a Ga vacancy with added 3 H near the interface of amorphous SiO2 on amorphous InGaZnO4 (model 2) (2.4 Å into the amorphous InGaZnO4 from interface 1) was studied in HSE (remark: one site in one model; a metastable level; includes a wider rearrangement of the stack; an unsure charge correction; this method missed its lab check), where its +4/+3 CTL referenced to the VBM of amorphous InGaZnO₄ equals 1.27 eV and its +3/+2 CTL referenced to the VBM of amorphous InGaZnO₄ equals 1.03 eV. near-interfacial O_i defect in an a-HfO₂/a-InGaZnO₄ stack (0.5 Å into the amorphous HfO2 from interface 1, bonded to 1 O + 1 Zn at charge +2, bonded to 1 Hf + 1 In + 1 Zn at charge -2) was studied in r²SCAN (remark: one site in one model; the glass itself may hold the carrier; includes a wider rearrangement of the stack; the defect moves or rebonds away from this site; not converged with the cell's size; its depth differs with its charge; the same calculation in HSE06 missed its lab check), where its 0/-2 CTL referenced to the VBM of amorphous InGaZnO₄ equals 1.08 eV. C_O near the a-Al₂O₃/a-InGaZnO₄ interface (at a depth of 1.2 Å in amorphous InGaZnO₄ from interface 1) was studied in HSE (remark: one site in one model; a metastable level; the glass itself may hold the carrier; includes a wider rearrangement of the stack; this method missed its lab check), where its +2/+1 CTL referenced to the VBM of amorphous InGaZnO₄ equals 2.57 eV.